Relaxed structures from a DFT study of an adlayer of CH3C on Al-terminated Ni2Al3(10-11)

They can include metastable forms and reference structures, such as a clean host or a free molecule. Learned potentials proposed many of the starting structures, and made any amorphous part.

A slab (Al60C14H21Ni30), relaxed in rev-vdW-DF2 with the first 50 atoms held:
125
Lattice="11.7163 0 0 -5.5533 10.3166 0 0 0 25" pbc="T T F"
Al 5.361 1.13 6
Al 1.908 3.193 6
Al -1.546 5.256 6
Al 6.716 7.32 6
Al 3.262 9.383 6
Al 2.685 0.572 6.107
Al 8.154 1.882 6.054
Al -0.769 2.635 6.107
Al 4.7 3.946 6.054
Al 7.493 4.698 6.107
Al 1.246 6.009 6.054
Al 4.039 6.762 6.107
Al -2.208 8.072 6.054
Al 0.585 8.825 6.107
Al 6.055 10.136 6.054
Ni 9.837 0.777 7.418
Ni 6.383 2.841 7.418
Ni 2.929 4.904 7.418
Ni -0.524 6.967 7.418
Ni -3.978 9.031 7.418
Ni 7.162 0.221 7.528
Ni 3.708 2.284 7.528
Ni 0.254 4.348 7.528
Ni -3.2 6.411 7.528
Ni 5.063 8.474 7.528
Al 2.598 0.427 8.839
Al -0.856 2.49 8.839
Al 7.407 4.553 8.839
Al 3.953 6.617 8.839
Al 0.499 8.68 8.839
Al 5.391 1.179 8.892
Al 8.184 1.932 8.946
Al 1.937 3.243 8.892
Al 4.73 3.995 8.946
Al -1.517 5.306 8.892
Al 1.276 6.059 8.946
Al 6.746 7.369 8.892
Al -2.178 8.122 8.946
Al 3.292 9.433 8.892
Al 6.085 10.185 8.946
Ni 7.074 0.074 10.257
Ni 3.62 2.138 10.257
Ni 0.166 4.201 10.257
Ni -3.287 6.264 10.257
Ni 4.975 8.328 10.257
Ni 0.945 1.582 10.366
Ni 9.207 3.645 10.366
Ni 5.753 5.708 10.366
Ni 2.299 7.771 10.366
Ni -1.155 9.835 10.366
Al 4.662 3.842 11.635
Al 1.173 5.926 11.635
Al 2.614 0.456 11.732
Al 8.135 1.758 11.665
Al -0.838 2.518 11.732
Al 7.425 4.566 11.676
Al 3.971 6.648 11.684
Al -2.308 7.997 11.664
Al 0.502 8.703 11.677
Al 5.989 10.024 11.721
Al 5.425 1.208 11.792
Al 1.966 3.29 11.771
Al -1.507 5.35 11.792
Al 6.759 7.392 11.831
Al 3.305 9.455 11.831
Ni 0.872 1.46 13.043
Ni 9.118 3.467 13.12
Ni 5.653 5.524 13.123
Ni 2.185 7.596 13.123
Ni -1.269 9.672 13.12
Ni 6.5 2.91 13.234
Ni 2.989 5.004 13.178
Ni -0.518 7.102 13.233
Ni 9.908 0.812 13.29
Ni -3.98 9.109 13.291
Al 4.612 3.759 14.425
Al 7.527 4.719 14.409
Al 1.123 5.843 14.425
Al 0.587 8.863 14.41
Al 2.69 0.689 14.534
Al 5.354 1.134 14.482
Al -0.67 2.695 14.535
Al 1.927 3.226 14.484
Al -1.539 5.251 14.482
Al 4.015 6.721 14.451
Al -2.397 7.885 14.55
Al 8.081 1.627 14.551
Al 6.657 7.318 14.585
Al 3.287 9.33 14.585
Al 5.977 10.01 14.915
C 7.018 0.06 15.44
C 10.238 1.154 15.421
C 3.68 2.258 15.426
C 0.244 4.31 15.426
C -3.275 6.208 15.439
C -3.843 9.566 15.421
C 4.9 8.203 15.489
C 9.644 1.202 16.84
C -3.511 9.063 16.836
H 8.861 1.982 16.992
C 3.708 2.322 16.977
C 0.288 4.366 16.976
C 8.528 5.895 16.965
C 4.841 8.104 17.047
H -2.452 8.742 16.982
C 1.147 10.306 16.965
H 9.203 0.261 17.2
H 8.78 4.835 17.157
H -4.129 8.229 17.198
H 0.093 10.024 17.157
H 3.147 1.497 17.448
H 4.734 2.275 17.383
H 3.272 3.259 17.366
H -0.154 3.472 17.448
H 1.32 4.444 17.364
H -0.253 5.238 17.383
H 5.314 7.181 17.431
H 3.805 8.089 17.433
H 6.86 0.948 17.489
H 7.578 6.077 17.497
H -2.422 6.491 17.49
H 1.757 9.557 17.499
H 10.448 1.465 17.552
H 5.347 8.945 17.554
H -3.655 9.894 17.551

A slab (Al60C14H21Ni30), relaxed in rev-vdW-DF2 with the first 50 atoms held:
125
Lattice="11.7163 0 0 -5.5533 10.3166 0 0 0 25" pbc="T T F"
Al 5.361 1.13 6
Al 1.908 3.193 6
Al -1.546 5.256 6
Al 6.716 7.32 6
Al 3.262 9.383 6
Al 2.685 0.572 6.107
Al 8.154 1.882 6.054
Al -0.769 2.635 6.107
Al 4.7 3.946 6.054
Al 7.493 4.698 6.107
Al 1.246 6.009 6.054
Al 4.039 6.762 6.107
Al -2.208 8.072 6.054
Al 0.585 8.825 6.107
Al 6.055 10.136 6.054
Ni 9.837 0.777 7.418
Ni 6.383 2.841 7.418
Ni 2.929 4.904 7.418
Ni -0.524 6.967 7.418
Ni -3.978 9.031 7.418
Ni 7.162 0.221 7.528
Ni 3.708 2.284 7.528
Ni 0.254 4.348 7.528
Ni -3.2 6.411 7.528
Ni 5.063 8.474 7.528
Al 2.598 0.427 8.839
Al -0.856 2.49 8.839
Al 7.407 4.553 8.839
Al 3.953 6.617 8.839
Al 0.499 8.68 8.839
Al 5.391 1.179 8.892
Al 8.184 1.932 8.946
Al 1.937 3.243 8.892
Al 4.73 3.995 8.946
Al -1.517 5.306 8.892
Al 1.276 6.059 8.946
Al 6.746 7.369 8.892
Al -2.178 8.122 8.946
Al 3.292 9.433 8.892
Al 6.085 10.185 8.946
Ni 7.074 0.074 10.257
Ni 3.62 2.138 10.257
Ni 0.166 4.201 10.257
Ni -3.287 6.264 10.257
Ni 4.975 8.328 10.257
Ni 0.945 1.582 10.366
Ni 9.207 3.645 10.366
Ni 5.753 5.708 10.366
Ni 2.299 7.771 10.366
Ni -1.155 9.835 10.366
Al 6.003 10.049 11.623
Al 2.627 0.464 11.696
Al 8.077 1.796 11.658
Al -0.836 2.533 11.696
Al 4.632 3.829 11.721
Al 7.418 4.575 11.725
Al 1.176 5.894 11.721
Al 3.955 6.62 11.671
Al -2.247 7.964 11.658
Al 0.513 8.701 11.725
Al 5.408 1.207 11.829
Al 1.96 3.281 11.819
Al -1.5 5.334 11.829
Al 6.77 7.411 11.775
Al 3.317 9.474 11.776
Ni 5.642 5.576 13.046
Ni 2.237 7.612 13.046
Ni 0.835 1.399 13.112
Ni 9.11 3.475 13.138
Ni -1.258 9.669 13.138
Ni 9.894 0.885 13.203
Ni -3.91 9.132 13.202
Ni 6.437 2.904 13.258
Ni 2.995 5.014 13.316
Ni -0.493 7.045 13.258
Al 4.061 6.797 14.449
Al 5.928 9.923 14.421
Al 2.674 0.558 14.463
Al 8.034 1.699 14.506
Al -0.776 2.619 14.463
Al 1.894 3.171 14.522
Al 7.502 4.796 14.485
Al 6.701 7.332 14.454
Al -2.312 7.88 14.506
Al 0.668 8.88 14.484
Al 3.281 9.375 14.457
Al 5.334 1.155 14.577
Al -1.512 5.245 14.578
Al 4.579 3.785 14.701
Al 1.162 5.826 14.701
C 7.169 0.102 15.426
C 6.384 3.501 15.424
C -3.307 6.36 15.425
C 0.057 7.282 15.424
C 4.996 8.354 15.41
C 3.535 2.071 15.465
C 0.148 4.095 15.465
C 6.799 2.954 16.786
C -0.623 7.388 16.785
H 7.867 2.632 16.861
H -1.413 8.175 16.858
C 3.49 2.088 17.02
C 0.184 4.064 17.02
C 8.097 6.319 16.951
C 5.073 8.457 16.96
C 1.721 10.126 16.952
H 7.047 6.038 17.149
H 6.204 2.109 17.165
H -1.085 6.464 17.164
H 1.974 9.069 17.153
H 6.111 8.549 17.325
H 2.463 1.998 17.414
H 0.592 3.118 17.415
H 4.533 9.335 17.353
H 8.047 0.417 17.455
H 4.057 1.253 17.471
H 3.908 3.016 17.452
H 6.699 3.764 17.532
H -0.82 4.168 17.471
H 0.802 4.873 17.451
H -3.004 5.582 17.496
H -3.454 7.288 17.451
H 4.644 7.574 17.466
H 0.137 7.684 17.531
H 0.779 10.315 17.494

A slab (Al60C20H30Ni30), relaxed in rev-vdW-DF2 with the first 50 atoms held:
140
Lattice="11.7163 0 0 -5.5533 10.3166 0 0 0 25" pbc="T T F"
Al 5.361 1.13 6
Al 1.908 3.193 6
Al -1.546 5.256 6
Al 6.716 7.32 6
Al 3.262 9.383 6
Al 2.685 0.572 6.107
Al 8.154 1.882 6.054
Al -0.769 2.635 6.107
Al 4.7 3.946 6.054
Al 7.493 4.698 6.107
Al 1.246 6.009 6.054
Al 4.039 6.762 6.107
Al -2.208 8.072 6.054
Al 0.585 8.825 6.107
Al 6.055 10.136 6.054
Ni 9.837 0.777 7.418
Ni 6.383 2.841 7.418
Ni 2.929 4.904 7.418
Ni -0.524 6.967 7.418
Ni -3.978 9.031 7.418
Ni 7.162 0.221 7.528
Ni 3.708 2.284 7.528
Ni 0.254 4.348 7.528
Ni -3.2 6.411 7.528
Ni 5.063 8.474 7.528
Al 2.598 0.427 8.839
Al -0.856 2.49 8.839
Al 7.407 4.553 8.839
Al 3.953 6.617 8.839
Al 0.499 8.68 8.839
Al 5.391 1.179 8.892
Al 8.184 1.932 8.946
Al 1.937 3.243 8.892
Al 4.73 3.995 8.946
Al -1.517 5.306 8.892
Al 1.276 6.059 8.946
Al 6.746 7.369 8.892
Al -2.178 8.122 8.946
Al 3.292 9.433 8.892
Al 6.085 10.185 8.946
Ni 7.074 0.074 10.257
Ni 3.62 2.138 10.257
Ni 0.166 4.201 10.257
Ni -3.287 6.264 10.257
Ni 4.975 8.328 10.257
Ni 0.945 1.582 10.366
Ni 9.207 3.645 10.366
Ni 5.753 5.708 10.366
Ni 2.299 7.771 10.366
Ni -1.155 9.835 10.366
Al 2.607 0.428 11.697
Al 8.076 1.782 11.716
Al -0.847 2.492 11.697
Al 4.622 3.845 11.717
Al 7.416 4.555 11.697
Al 1.169 5.908 11.716
Al 3.962 6.618 11.697
Al -2.286 7.972 11.717
Al 0.508 8.681 11.697
Al 5.977 10.036 11.716
Al 5.414 1.232 11.793
Al 1.961 3.296 11.794
Al -1.493 5.359 11.793
Al 6.769 7.423 11.794
Al 3.315 9.486 11.793
Ni 0.883 1.447 13.038
Ni 9.146 3.511 13.037
Ni 5.693 5.575 13.036
Ni 2.238 7.637 13.037
Ni -1.215 9.7 13.036
Ni 9.842 0.877 13.258
Ni 6.39 2.939 13.259
Ni 2.936 5.003 13.261
Ni -0.518 7.066 13.259
Ni -3.973 9.131 13.26
Al 2.763 0.63 14.47
Al -0.693 2.695 14.47
Al 7.57 4.758 14.471
Al 4.119 6.822 14.47
Al 0.662 8.885 14.47
Al 5.402 1.148 14.557
Al 1.949 3.211 14.556
Al -1.506 5.274 14.556
Al 6.759 7.34 14.557
Al 3.302 9.402 14.556
Al 8.105 1.773 14.755
Al 4.653 3.835 14.757
Al 1.197 5.898 14.754
Al -2.254 7.96 14.757
Al 6.003 10.027 14.752
C 7.111 0.073 15.438
C 10.252 1.153 15.383
C 3.658 2.135 15.438
C 6.8 3.216 15.383
C 0.205 4.198 15.439
C 3.353 5.279 15.384
C -3.249 6.261 15.439
C -0.104 7.342 15.384
C 5.013 8.327 15.438
C -3.553 9.402 15.384
C 9.814 1.069 16.86
C 6.364 3.131 16.862
C 2.907 5.2 16.86
C -0.546 7.26 16.861
C -4.005 9.328 16.858
C 3.436 1.885 16.97
C -0.018 3.946 16.97
C 8.245 6.012 16.971
C 4.79 8.074 16.969
C 1.336 10.135 16.969
H 9.359 0.114 17.155
H 2.367 1.762 17.225
H 9.103 1.86 17.178
H 5.907 2.177 17.156
H -1.087 3.824 17.224
H 5.656 3.923 17.181
H 2.451 4.247 17.156
H 7.176 5.886 17.224
H 2.195 5.992 17.171
H -1.003 6.307 17.156
H 3.721 7.95 17.223
H -1.256 8.052 17.176
H -4.459 8.375 17.157
H 0.267 10.012 17.224
H -4.72 10.12 17.164
H 3.925 0.958 17.32
H 0.47 3.019 17.319
H 8.735 5.086 17.322
H 5.278 7.146 17.317
H 1.824 9.207 17.316
H 10.696 1.206 17.511
H 7.248 3.265 17.511
H 3.787 5.341 17.513
H 0.336 7.397 17.513
H -3.128 9.474 17.513
H 7.268 0.622 17.617
H 3.814 2.69 17.615
H 0.36 4.751 17.616
H -3.096 6.819 17.615
H 5.167 8.878 17.617

A slab (Al60C20H30Ni30), relaxed in rev-vdW-DF2 with the first 50 atoms held:
140
Lattice="11.7163 0 0 -5.5533 10.3166 0 0 0 25" pbc="T T F"
Al 5.361 1.13 6
Al 1.908 3.193 6
Al -1.546 5.256 6
Al 6.716 7.32 6
Al 3.262 9.383 6
Al 2.685 0.572 6.107
Al 8.154 1.882 6.054
Al -0.769 2.635 6.107
Al 4.7 3.946 6.054
Al 7.493 4.698 6.107
Al 1.246 6.009 6.054
Al 4.039 6.762 6.107
Al -2.208 8.072 6.054
Al 0.585 8.825 6.107
Al 6.055 10.136 6.054
Ni 9.837 0.777 7.418
Ni 6.383 2.841 7.418
Ni 2.929 4.904 7.418
Ni -0.524 6.967 7.418
Ni -3.978 9.031 7.418
Ni 7.162 0.221 7.528
Ni 3.708 2.284 7.528
Ni 0.254 4.348 7.528
Ni -3.2 6.411 7.528
Ni 5.063 8.474 7.528
Al 2.598 0.427 8.839
Al -0.856 2.49 8.839
Al 7.407 4.553 8.839
Al 3.953 6.617 8.839
Al 0.499 8.68 8.839
Al 5.391 1.179 8.892
Al 8.184 1.932 8.946
Al 1.937 3.243 8.892
Al 4.73 3.995 8.946
Al -1.517 5.306 8.892
Al 1.276 6.059 8.946
Al 6.746 7.369 8.892
Al -2.178 8.122 8.946
Al 3.292 9.433 8.892
Al 6.085 10.185 8.946
Ni 7.074 0.074 10.257
Ni 3.62 2.138 10.257
Ni 0.166 4.201 10.257
Ni -3.287 6.264 10.257
Ni 4.975 8.328 10.257
Ni 0.945 1.582 10.366
Ni 9.207 3.645 10.366
Ni 5.753 5.708 10.366
Ni 2.299 7.771 10.366
Ni -1.155 9.835 10.366
Al 2.608 0.429 11.694
Al 8.094 1.782 11.674
Al -0.852 2.5 11.706
Al 4.629 3.838 11.718
Al 7.412 4.561 11.705
Al 1.175 5.905 11.728
Al 3.948 6.627 11.695
Al -2.266 7.961 11.73
Al 0.502 8.687 11.695
Al 5.995 10.021 11.715
Al 5.425 1.233 11.789
Al 1.958 3.293 11.794
Al -1.495 5.343 11.808
Al 6.781 7.412 11.794
Al 3.322 9.486 11.788
Ni 0.88 1.448 13.018
Ni 5.665 5.591 13.017
Ni 2.228 7.668 13.034
Ni -1.214 9.726 13.032
Ni 9.105 3.476 13.091
Ni 9.89 0.847 13.253
Ni 6.426 2.922 13.259
Ni 2.966 4.975 13.259
Ni -0.478 7.043 13.284
Ni -3.934 9.099 13.259
Al 2.723 0.637 14.472
Al -0.728 2.667 14.481
Al 7.499 4.756 14.479
Al 4.078 6.825 14.472
Al 0.671 8.975 14.467
Al 5.334 1.23 14.557
Al 8.075 1.736 14.57
Al 1.865 3.223 14.556
Al -1.559 5.239 14.561
Al 6.762 7.303 14.557
Al 3.359 9.401 14.556
Al 4.508 3.88 14.784
Al 1.14 5.925 14.793
Al -2.231 7.945 14.8
Al 6.079 9.943 14.777
C 10.415 1.05 15.392
C 3.53 2.168 15.447
C 6.336 3.493 15.391
C 0.114 4.209 15.438
C 3.028 5.464 15.392
C -3.257 6.227 15.438
C -0.219 7.498 15.376
C 5.04 8.266 15.445
C -3.542 9.385 15.389
C 7.128 0.173 15.454
C 9.901 1.006 16.832
C 6.578 3.021 16.825
C 3.137 5.05 16.879
C -0.357 7.206 16.89
C -3.96 9.298 16.877
C 3.441 1.864 16.98
C -0.001 3.942 16.978
C 8.29 6.016 16.981
C 4.816 8.03 16.977
C 1.376 10.162 16.969
H 9.424 0.064 17.135
H 9.188 1.812 17.096
H 5.972 2.164 17.149
H 7.63 2.763 17.058
H -0.917 6.293 17.132
H 3.867 0.875 17.233
H 2.527 4.183 17.163
H 4.171 4.827 17.213
H 3.743 7.939 17.23
H -4.427 8.349 17.169
H 1.813 9.187 17.248
H -4.652 10.101 17.203
H 0.309 10.088 17.244
H 2.399 1.833 17.345
H 0.44 2.972 17.268
H -1.05 3.899 17.324
H 8.749 5.074 17.333
H 7.229 5.953 17.28
H 5.277 7.091 17.331
H 0.627 7.109 17.387
H -0.869 8.033 17.418
H 10.755 1.152 17.519
H 6.334 3.848 17.517
H 2.803 5.888 17.517
H -3.065 9.413 17.514
H 7.371 0.587 17.648
H 3.966 2.593 17.613
H 0.494 4.702 17.599
H -2.983 6.817 17.589
H 5.214 8.828 17.618

A slab (Al60C22H33Ni30), relaxed in rev-vdW-DF2 with the first 50 atoms held:
145
Lattice="11.7163 0 0 -5.5533 10.3166 0 0 0 25" pbc="T T F"
Al 5.361 1.13 6
Al 1.908 3.193 6
Al -1.546 5.256 6
Al 6.716 7.32 6
Al 3.262 9.383 6
Al 2.685 0.572 6.107
Al 8.154 1.882 6.054
Al -0.769 2.635 6.107
Al 4.7 3.946 6.054
Al 7.493 4.698 6.107
Al 1.246 6.009 6.054
Al 4.039 6.762 6.107
Al -2.208 8.072 6.054
Al 0.585 8.825 6.107
Al 6.055 10.136 6.054
Ni 9.837 0.777 7.418
Ni 6.383 2.841 7.418
Ni 2.929 4.904 7.418
Ni -0.524 6.967 7.418
Ni -3.978 9.031 7.418
Ni 7.162 0.221 7.528
Ni 3.708 2.284 7.528
Ni 0.254 4.348 7.528
Ni -3.2 6.411 7.528
Ni 5.063 8.474 7.528
Al 2.598 0.427 8.839
Al -0.856 2.49 8.839
Al 7.407 4.553 8.839
Al 3.953 6.617 8.839
Al 0.499 8.68 8.839
Al 5.391 1.179 8.892
Al 8.184 1.932 8.946
Al 1.937 3.243 8.892
Al 4.73 3.995 8.946
Al -1.517 5.306 8.892
Al 1.276 6.059 8.946
Al 6.746 7.369 8.892
Al -2.178 8.122 8.946
Al 3.292 9.433 8.892
Al 6.085 10.185 8.946
Ni 7.074 0.074 10.257
Ni 3.62 2.138 10.257
Ni 0.166 4.201 10.257
Ni -3.287 6.264 10.257
Ni 4.975 8.328 10.257
Ni 0.945 1.582 10.366
Ni 9.207 3.645 10.366
Ni 5.753 5.708 10.366
Ni 2.299 7.771 10.366
Ni -1.155 9.835 10.366
Al 2.622 0.477 11.673
Al 8.122 1.737 11.677
Al -0.866 2.496 11.736
Al 4.635 3.845 11.748
Al 7.418 4.566 11.703
Al 1.136 5.918 11.671
Al 3.97 6.647 11.721
Al -2.286 7.983 11.678
Al 0.522 8.707 11.727
Al 6.009 10.014 11.671
Al 5.45 1.252 11.809
Al 1.965 3.325 11.784
Al -1.516 5.331 11.813
Al 6.773 7.408 11.798
Al 3.305 9.459 11.753
Ni 0.853 1.447 13.01
Ni 5.69 5.573 12.977
Ni -1.232 9.732 12.997
Ni 9.064 3.452 13.122
Ni 2.175 7.555 13.136
Ni -0.588 7.071 13.219
Ni -3.908 9.155 13.169
Ni 9.944 0.66 13.262
Ni 6.539 2.949 13.324
Ni 2.942 5.095 13.328
Al 3.709 8.848 14.347
Al 2.717 0.66 14.424
Al 5.278 1.19 14.54
Al -0.775 2.609 14.527
Al 1.839 3.223 14.469
Al -1.808 5.227 14.545
Al 6.916 7.439 14.543
Al 0.642 8.955 14.524
Al 8.157 1.256 14.639
Al 4.572 3.749 14.724
Al 0.81 5.889 14.677
C 8.019 3.19 14.787
C 2.694 6.505 14.789
Al -2.251 8.026 14.786
Al 6.155 9.999 14.805
Al 6.999 4.884 14.957
Al 4.629 6.331 15.021
C 10.309 0.985 15.397
C 3.498 2.193 15.405
C -3.307 6.297 15.421
C -0.376 7.519 15.369
C -3.565 9.45 15.385
C 0.089 4.171 15.453
C 5.245 8.21 15.481
C 6.744 0.225 15.571
C 5.374 4.889 16.116
C 8.112 3.312 16.342
C 2.392 6.502 16.331
H 9.16 3.275 16.682
H 1.465 6.007 16.691
H 2.329 7.53 16.719
C 9.766 0.662 16.799
H 7.555 2.499 16.834
H 7.687 4.213 16.82
C 3.34 2.183 16.948
H 3.187 5.97 16.887
C -0.477 7.387 16.916
C -3.828 9.578 16.915
H 3.758 9.981 16.885
C 0.122 3.888 16.99
C -3.31 6.377 16.99
C 5.151 8.102 17.047
C 6.555 0.102 17.095
H 1.06 0.105 17.189
H 9.011 1.354 17.192
H 0.073 2.805 17.208
H 2.391 1.726 17.263
H -0.756 6.389 17.281
H 3.342 3.199 17.366
H 7.392 6.27 17.395
H 5.717 7.238 17.418
H -2.928 7.318 17.394
H 0.475 7.643 17.404
H 4.125 7.964 17.419
H -1.203 8.091 17.353
H -4.253 8.688 17.382
H -2.873 9.785 17.429
H 0.008 10.019 17.357
H 10.59 0.693 17.537
H 4.144 1.633 17.463
H 1.039 4.249 17.488
H -0.721 4.342 17.536
H -2.703 5.593 17.468
H 6.636 1.066 17.632
C 5.341 4.63 17.625
H 5.529 8.978 17.582
H 1.737 9.75 17.577
H 5.586 3.583 17.883
H 4.356 4.824 18.091
H 6.051 5.247 18.204

A slab (Al60C22H33Ni30), relaxed in rev-vdW-DF2 with the first 50 atoms held:
145
Lattice="11.7163 0 0 -5.5533 10.3166 0 0 0 25" pbc="T T F"
Al 5.361 1.13 6
Al 1.908 3.193 6
Al -1.546 5.256 6
Al 6.716 7.32 6
Al 3.262 9.383 6
Al 2.685 0.572 6.107
Al 8.154 1.882 6.054
Al -0.769 2.635 6.107
Al 4.7 3.946 6.054
Al 7.493 4.698 6.107
Al 1.246 6.009 6.054
Al 4.039 6.762 6.107
Al -2.208 8.072 6.054
Al 0.585 8.825 6.107
Al 6.055 10.136 6.054
Ni 9.837 0.777 7.418
Ni 6.383 2.841 7.418
Ni 2.929 4.904 7.418
Ni -0.524 6.967 7.418
Ni -3.978 9.031 7.418
Ni 7.162 0.221 7.528
Ni 3.708 2.284 7.528
Ni 0.254 4.348 7.528
Ni -3.2 6.411 7.528
Ni 5.063 8.474 7.528
Al 2.598 0.427 8.839
Al -0.856 2.49 8.839
Al 7.407 4.553 8.839
Al 3.953 6.617 8.839
Al 0.499 8.68 8.839
Al 5.391 1.179 8.892
Al 8.184 1.932 8.946
Al 1.937 3.243 8.892
Al 4.73 3.995 8.946
Al -1.517 5.306 8.892
Al 1.276 6.059 8.946
Al 6.746 7.369 8.892
Al -2.178 8.122 8.946
Al 3.292 9.433 8.892
Al 6.085 10.185 8.946
Ni 7.074 0.074 10.257
Ni 3.62 2.138 10.257
Ni 0.166 4.201 10.257
Ni -3.287 6.264 10.257
Ni 4.975 8.328 10.257
Ni 0.945 1.582 10.366
Ni 9.207 3.645 10.366
Ni 5.753 5.708 10.366
Ni 2.299 7.771 10.366
Ni -1.155 9.835 10.366
Al 2.625 0.473 11.675
Al 8.118 1.739 11.674
Al -0.86 2.496 11.728
Al 4.637 3.846 11.745
Al 7.419 4.568 11.708
Al 1.13 5.916 11.668
Al 3.966 6.649 11.719
Al -2.285 7.982 11.681
Al 0.516 8.704 11.726
Al 3.305 9.463 11.747
Al 6.017 10.008 11.671
Al 5.447 1.252 11.807
Al 1.967 3.327 11.782
Al -1.521 5.327 11.819
Al 6.776 7.405 11.803
Ni 0.861 1.447 13.007
Ni 5.683 5.576 12.977
Ni -1.225 9.735 13.002
Ni 9.073 3.432 13.115
Ni 2.158 7.55 13.127
Ni -0.6 7.066 13.229
Ni -3.909 9.151 13.182
Ni 9.954 0.659 13.252
Ni 6.542 2.939 13.323
Ni 2.947 5.102 13.331
Al 3.712 8.829 14.311
Al 2.728 0.663 14.426
Al 5.304 1.191 14.546
Al -0.748 2.621 14.505
Al 1.857 3.226 14.465
Al 0.653 8.954 14.532
Al -1.82 5.221 14.56
Al 6.912 7.449 14.565
Al 8.228 1.267 14.715
Al 4.572 3.75 14.724
Al 0.82 5.889 14.663
C 7.993 3.219 14.754
C 2.703 6.535 14.791
Al -2.259 8.025 14.784
Al 6.136 10.019 14.804
Al 6.987 4.896 14.956
Al 4.632 6.336 15.024
C 10.31 1.036 15.43
C 3.512 2.19 15.41
C -0.38 7.523 15.361
C -3.575 9.46 15.375
C 0.107 4.173 15.45
C -3.316 6.297 15.451
C 5.243 8.235 15.469
C 6.778 0.222 15.579
C 5.367 4.892 16.123
C 8.154 3.195 16.314
C 2.352 6.504 16.323
H 9.174 3.484 16.613
H 1.407 6.021 16.649
H 2.297 7.52 16.74
H 7.956 2.216 16.787
C 10.017 0.827 16.94
H 7.46 3.865 16.855
H 3.118 5.938 16.883
C -0.557 7.328 16.89
C -3.826 9.526 16.908
C 3.35 2.162 16.952
C 0.177 3.888 16.984
C 8.269 6.349 17.017
C 4.936 8.133 17.008
C 6.552 0.076 17.1
H 1.088 0.057 17.221
H 9.102 0.26 17.166
H 0.229 2.806 17.199
H -0.911 6.331 17.192
H 2.426 1.653 17.262
H 7.215 6.422 17.32
H -1.263 8.053 17.329
H 3.951 8.534 17.282
H -4.268 8.625 17.336
H -0.006 9.999 17.333
H 3.298 3.173 17.378
H 4.948 7.087 17.357
H 0.383 7.506 17.434
H -2.866 9.687 17.431
H 10.829 0.301 17.463
H 4.181 1.651 17.464
H 9.915 1.789 17.464
H -0.696 4.268 17.541
H 1.062 4.326 17.478
H 8.673 5.455 17.52
H -2.939 7.194 17.487
H 6.634 1.033 17.65
C 5.317 4.626 17.632
H 5.654 8.659 17.647
H 1.709 9.701 17.589
H 5.555 3.578 17.892
H 4.325 4.818 18.088
H 6.024 5.242 18.216
